{"formula": "BaPbHf2O6", "sg": "P4/mmm", "case": "-0.8% biaxial strain in the (001) plane", "xc": "HSE06@PBE", "remark": "doubtful: the step to a band edge, which was taken from another method's bands, may not hold here", "calculated bandgap [eV]": 4.9}